Calculated properties

When an additional manganese atom in the amorphous HfSiO4 matrix (net charge 0, mean of per-cell minimum-energy sites) is calculated with PBEsol on r2SCAN geometries (remark: not checked against measurements; a learned potential made the glass), the solution energy (against bulk Mn) is 2.00 eV and the solution energy (against a free Mn atom) is -2.55 eV. When the decomposition of surface-bound HCOOH to surface-bound COOH and H on Ru(0001) with 4.9 coadsorbed C2H5 per nm² (simulation cell of 1.02 nm² in the surface plane) is calculated with harmonic transition-state theory on rev-vdW-DF2 (remark: this method missed its lab check on clean surfaces' barriers; the layer has a lower arrangement that the search missed; the search may have missed a lower arrangement of the layer; the barrier may be far too high, as the top wasn't joined to the reactant; no saddle, as the path falls straight to the products), the log10 of the forward rate constant in s⁻¹ (200 °C) is 10.4, the log10 of the forward rate constant in s⁻¹ (300 °C) is 10.8, the log10 of the forward rate constant in s⁻¹ (400 °C) is 11.1 and the log10 of the backward rate constant in s⁻¹ (300 °C, per site at unit coverages) is 4.3. When a Ga vacancy near the interface of a HfO2 layer on a GaN(0001) substrate (6.1 Å into the GaN from interface 1 (Ga-face (0001) GaN against HfO2), site bonded to 4 N) is calculated with DFT-HSE06 (remark: one site in one model; a broken-symmetry spin state), the net spin moment (charge state +1) is 0.00 μB, the shortest distance across the vacancy, N-N (charge state +1) is 3.47 Å and the largest Hirshfeld spin of one atom, on N (charge state +1) is -0.76 μB. When the In(Zn)-Vac(O) complex in zinc oxide (total spin moment of 0 μB in the +3 charge state and 1 μB in the +2 charge state, with a metastable structure in the +3 charge state) is calculated with DFT-r2SCAN (remark: one charge is never the lowest (negative U); the pair isn't bound at some charges; one charge would lose its carrier to a band; such energies were too low in their lab check), the vertical emission energy if radiative (electron capture at charge +3) is 0.59 eV and the vertical photoionization energy (hole release from charge +3) is 0.67 eV. We ran DFT-HSE06 on a Mn(Ti) center in tetragonal strontium titanate (charge -2, spin 5/2, about Ci symmetry, nucleus: Mn with 6 O at 2.08 to 2.09 Å, part of the defect and with the most spin) (remark: not checked against measurements; some of the distortion may be the host's own) and found that its quadrupole coupling eQVzz/h of ⁵⁵Mn is -4.35 MHz and its field-gradient asymmetry η is 0.40. When a C atom (bonded to O and Ru, and to 3 Mo of the surface; one of 2 alike) of intact adsorbed tricarbonyl(1,3-cyclohexadiene)ruthenium on (110) surface of molybdenum with a 2×1 superstructure of oxygen in threefold hollows at half-monolayer coverage (0.89 nm⁻² coverage) is calculated with PBEsol ΔSCF on r2SCAN+rVV10 geometries (remark: its lab check passed, but had no case like this; a bond of the surface opens), the core-level C 1s binding energy (from the Fermi level, calibrated to one measured line) is 284.93 eV. When an extra Ca atom in amorphous sp²-bonded BN (charge 0, mean over cells) is calculated with HSE06 on r2SCAN geometries (remark: not checked against measurements; the glass is a bond-switching model; the guest binds to a flaw of the glass in some cells; a lower path may be missing), the barrier to migrate 10 Å from its lowest site is 2.76 eV. We ran r2SCAN+rVV10 on the reaction B-O + HBr → B-Br + H-O of one molecule with one B-O bond in borophosphosilicate glass with three B and two P to 14 Si (modelled as Si28B6P4O75) (at one 1.35 Å bond picked for a low product, with the attacked B bonded to 3 O, and the leaving O to 1 B and 1 Si at an angle of 134° to the bond, in the product) (remark: the glass is a bond-switching model; the attacked bond doesn't fully break) and found that its distance from the attacked B to the leaving O is 1.54 Å, its distance from the attacked B to the molecule's Br is 2.10 Å, its distance from the molecule's Br to the transferred H is 3.80 Å and its distance from the leaving O to the transferred H is 1.09 Å. We ran DD-RSH-CAM + a hydrogenic model with r2SCAN's band mass on a Si(As) center in Al8As7Sb [F-43m] (ordered-alloy cell, site 4b, Al coordination number 4, mean interatomic distance to these Al atoms 2.48 Å) (remark: this method missed its lab check) and found that its transition level above valence band (0/-1) is 0.08 eV and its transition level below conduction band (0/-1) is 1.71 eV. We ran ωB97X-D3(BJ) on gaseous RhH2Cl(PF3)3 and found that its dipole moment is 3.55 D. We ran HSE06-D3(BJ)//r2SCAN+rVV10 with a CCSD(T) cluster correction on the etch step (*Ge)SiH2(OH) → *GeH + SiH(OH)(g) (SiH(OH) leaving) on Ge(111), with one H on each top Ge atom (1.25 nm² cell) (remark: r2SCAN+rVV10 missed its lab check on barriers; the products lie above the transition state; the saddle covers only part of the step) and found that its activation barrier is 2.29 eV and its overall barrier (largest rise from any state to a later one, desorption included) is 2.42 eV. We ran rev-vdW-DF2 on the reaction AlH(CH3)2* → AlH(CH3)* + CH3* on Al/Ir-terminated IrAl(110) precovered with 9.8 F per nm² (simulation cell of 1.02 nm² in the surface plane) (remark: this method missed its lab check on clean surfaces' barriers; the layer has a lower arrangement that the search missed; the saddle has no imaginary mode on a rigid slab; the surface itself rearranges; the layer rearranges into a higher form than its reference, and a lower one may exist; the search may have missed a lower arrangement of the layer; may include a further rebuilding of the surface; the clean surface was searched harder than the layer; the clean surface's value is doubtful) and found that its energy of the transition state less that on the clean surface, both relative to the gas is -1.39 eV. When gaseous MoO2H(iPr-amd) (name: (N,N'-diisopropylacetamidinato)hydridodioxomolybdenum) is calculated with ωB97X-D3(BJ), the Hirshfeld charge on the Mo atom is 0.80 e, the Hirshfeld charge on each O atom is -0.38 e, the Hirshfeld charge on the lone H on the central Mo is -0.10 e and the Hirshfeld charge on the N,N'-diisopropylacetamidinato ligand is 0.06 e. When an O atom (bonded to 2 In and 1 Zn; 3.76 Å from the defect) at an O vacancy holding two H (charge 0; as two H on metals; the missing O was bonded to 2 In and 2 Zn; nearest metals In at 2.1 Å, Zn at 2.2 Å, Zn at 2.4 Å, In at 2.8 Å and Zn at 3.0 Å) in amorphous In-Zn-O with In:Zn = 1:2 is calculated with LAK on r2SCAN geometries (remark: such values missed their lab check; a learned potential made the glass; includes a lasting rearrangement of the glass), the quadrupole coupling C_Q of ¹⁷O is 2.94 MHz. We ran LDA on r2SCAN+rVV10 geometries on a slab model of the monoclinic ZrO2 (-111) surface (P21/c, free-standing, 6 cation layers) (2×1 cell, bare, 2 Al_Zr + 1 V_O per 89 Å² cell, dopants in the second cation layer) (remark: not checked against measurements) and found that its solution energy (taking up corundum and giving off monoclinic ZrO2) is 1.469 eV per Al and its change on doping in the vacuum-level step (face near the dopants minus far face) is -0.20 eV. When a S(Te) center in rhombohedral bismuth telluride [R-3m] (6c site, 3 Bi and 2 Te neighbors at an average distance of 3.36 Å) is calculated with DD-RSH-CAM (remark: this method missed its lab check), the only stable charge is 0.00 e. We ran HSE06 + one-dimensional multiphonon theory on an Au(Cd) center in cadmium telluride (overall spin moment 1 μB when the defect charge is 0, 0 μB when it is -1) (remark: from an extrapolated curve; such values missed their lab check badly, and real capture can be far faster) and found that its direct multiphonon capture cross-section at 300 K (hole capture at charge -1) is 1.7e-14 cm², its direct multiphonon capture cross-section at 150 K (hole capture at charge -1) is 2.4e-15 cm², its direct multiphonon capture cross-section at 450 K (hole capture at charge -1) is 3.6e-14 cm², its direct multiphonon capture coefficient at 300 K (hole capture at charge -1) is 2.2e-07 cm³/s and its activation energy of the capture cross-section near 300 K (hole capture at charge -1) is 0.06 eV. We ran DFT-r2SCAN on an H atom (neighbours In at 1.91 Å (which has 4 O), In at 2.05 Å (5 O); nearest O at 2.70 and 2.85 Å) at an O vacancy holding one H (charge 0; as H on metal; the missing O was bonded to 3 In; nearest metals In at 1.9 Å, In at 2.3 Å, In at 2.8 Å, In at 3.1 Å and Ga at 3.1 Å) in amorphous indium gallium zinc oxide with an atomic ratio of In:Ga:Zn = 4:1:1 (remark: not checked against measurements; a learned potential made the glass; the structure isn't a minimum in HSE06; this form is never the stable one in HSE06) and found that its isotropic ¹H hyperfine coupling is 18.4 MHz, its principal ¹H hyperfine value (smallest in size) is 16.7 MHz, its principal ¹H hyperfine value (middle in size) is 17.0 MHz and its principal ¹H hyperfine value (largest in size) is 21.4 MHz. We ran r2SCAN+rVV10//rev-vdW-DF2 on bond scission RuF5* → RuF4* + F* on Ru/Si-terminated CsCl-structure RuSi(110) bearing 7.2 coadsorbed CH3 per nm² (simulation cell of 0.97 nm² in the surface plane) (remark: the same calculation in rev-vdW-DF2 missed its lab check on clean surfaces' barriers; the saddle has no imaginary mode on a rigid slab; the surface itself rearranges; the layer rearranges into a higher form than its reference, and a lower one may exist; the saddle is mainly another motion than the bond's breaking) and found that its energy of the transition state relative to the gas-phase reactant is -2.93 eV and its energy of the transition state less that on the clean surface, both relative to the gas is 0.83 eV. We ran DFT (LDA) on wurtzite-phase ZnO in which selenium occupies 8.33% of the anion positions (zero stress, Zn48O44Se4 supercell, homogeneous polarization switching via the layered hexagonal phase) (remark: the same calculation in r2SCAN+rVV10 missed its lab check; real films switch at far lower fields) and found that its intrinsic coercive field from the path's steepest slope (forward) is 26.1 MV/cm and its intrinsic coercive field from the path's steepest slope (backward) is 26.0 MV/cm. When a Zn atom (bonded to 4 O; 2.66 Å from the defect) at interstitial H (charge +1; as a hydroxyl; nearest metals Zn at 2.2 Å, Zn at 2.3 Å, Zn at 2.5 Å, Zn at 2.7 Å and Zn at 2.7 Å) in amorphous In-Zn-O with In:Zn = 1:3 is calculated with DFT-r2SCAN (remark: such values missed their lab check; a learned potential made the glass), the quadrupole coupling C_Q of ⁶⁷Zn is 21.1 MHz and the field-gradient asymmetry η is 0.69. When vacancy-mediated copper diffusion in Al3Ru2 [I4/mmm] (at a Ru lattice site with a paired Ru vacancy, rich limits bounded by the pure elements or by spontaneously forming vacancies, no competing compounds included) is calculated with RPBE on r2SCAN geometries (remark: the same calculation in r2SCAN missed its lab check; an upper bound; diffusion in real samples may be far faster), the activation energy of diffusion with equilibrium vacancies (Ru-rich) is 5.08 eV and the activation energy of diffusion with equilibrium vacancies (Al-rich) is 3.39 eV. When a 2-atom Au cluster on monolayer 1T-SnS2 (lowest form found, unreacted with the surface) is calculated with rev-vdW-DF2 (remark: the same calculation in r2SCAN+rVV10 missed its lab check), the energy per atom relative to the bulk metal is 1.49 eV and the binding energy per atom against free atoms (positive if bound) is 1.88 eV. We ran HSE06 on r2SCAN geometries on an O atom (bonded to 1 In and 3 Zn; 3.23 Å from the defect) at an O vacancy with one H 4.6 Å away (charge -1; as H on metal; the missing O was bonded to 3 In and 1 Zn; the metals nearest to the vacant site are In at 1.7 Å, In at 2.3 Å, In at 2.5 Å, In at 2.5 Å and Zn at 3.5 Å) in amorphous In-Zn oxide (In:Zn = 1:1) (remark: such values missed their lab check; a learned potential made the glass; it may ionize in a larger cell; metals trap two of the electrons, and in HSE06 such forms are almost never as stable as charge +1) and found that its quadrupole coupling C_Q of ¹⁷O is 3.30 MHz.